Calculated properties

| formula | space group | system | functional | remark | result |
|---|---|---|---|---|---|
| YAgZrS4 | Imma | As substituting for S (next to 1 Ag, 2 Y and 1 Zr), 1 in 16 | HSE06 | doubtful: the k-mesh, or the interpolation on it, may be too coarse | computed widest gap near the Fermi level 0.710 eV |
| MgCuVO4 | Cmcm | - | HSE06 | - | computed widest gap near the Fermi level 2.812 eV; computed gap between filled and empty levels 2.812 eV |